DFT results

K$_3$NaU$_2$Se$_6$ in C2/m | hybrid DFT (HSE06) | calculated minimum direct energy gap: 2.16 eV
Pt$_4$AlSi$_3$ in Pm | DFT (r2SCAN) | ħω_p (intraband, unscreened): 4.40 eV | minimum unscreened plasma energy over polarizations: 3.85 eV | energy of the lowest-lying plasmon: 19.83 eV | solar absorptivity of the opaque material: 52 % | fraction of daylight transmitted by a 10-nm-thick film: 27 % | bandwidth of hyperbolic dispersion: 0.04 eV
YNb$_3$Fe$_8$ in P3m1 | DFT (r2SCAN) | Fe–Fe nearest-neighbor distance: 2.45 Å | shortest Nb–Fe distance: 2.77 Å | shortest Y–Fe distance: 2.91 Å
MnNiPdAl in I$\bar{4}$m2 | DFT (r2SCAN) | ε′(633 nm): -2.0 | dielectric loss factor ε″ at 633 nm wavelength: 12
TlNpCl$_6$ in P$\bar{3}$1c | r2SCAN+U | m(Np): 2.24 μB | m(Cl): -0.07 μB
K$_8$SnSb$_4$ in Fd$\bar{3}$m | r2SCAN+rVV10 | mean energy of the filled antimony 5s states measured from the valence band edge: -7.69 eV | Sb 5p electron count per atom (filled states): 4.4 | mean energy of the filled antimony 5p states measured from the valence band edge: -0.66 eV
Nb$_{12}$MoO$_{33}$ in P1 | r2SCAN + SOC | band gap E$_g$ including spin-orbit coupling (r2SCAN): 2.49 eV
Pr2Cr3Co14 in R-3m | DFT (r2SCAN) | Pr 5d electron count per atom (filled states): 2.6 | praseodymium 5d band centre (filled states only, Fermi level at zero): -2.51 eV | Cr 3d electron count per atom (filled states): 5.2 | chromium 3d band centre (filled states only, Fermi level at zero): -2.16 eV | Co 3d electron count per atom (filled states): 7.7 | cobalt 3d band centre (filled states only, Fermi level at zero): -2.65 eV